{"compound": "Cd₃O₂S", "space_group": "#9", "method": "DFT (PBEsol)", "lowest zone-center optical phonon frequency (negative if imaginary) [cm^-1]": 39.98}